Calculated properties

TaN (space group P-6m2, No. 187), structure type WC, compressive load ∥ [2-1-10], other σij = 0 by r2SCAN meta-GGA (remark: past the first instability in r2SCAN) => true compressive stress at 22% compression 283.4 GPa, true compressive stress at 22.8% compression 296.6 GPa, true compressive stress at 23.4% compression 294.7 GPa, true compressive stress at 24% compression 279.1 GPa, true compressive stress at 26% compression 273.2 GPa
SiO2 (space group P3121), α-quartz structure, in compression along [2-1-10], other stresses relaxed by DFT (PBEsol) => true compressive stress at 20% compression 9.92 GPa
Ta (space group Im-3m, No. 229), under uniaxial compression along [111], all other stress components relaxed by r2SCAN meta-GGA (remark: past the first instability in r2SCAN) => true compressive stress at 10% compression 22.5 GPa, true compressive stress at 12% compression 32.3 GPa, true compressive stress at 14% compression 45.5 GPa, true compressive stress at 16% compression 62.0 GPa, true compressive stress at 18% compression 82.0 GPa, true compressive stress at 20% compression 107.4 GPa
CoSi2 (space group Fm-3m, No. 225), fluorite, under uniaxial compressive stress in the [100] direction by RPBE => true compressive stress at 12% compression 28.1 GPa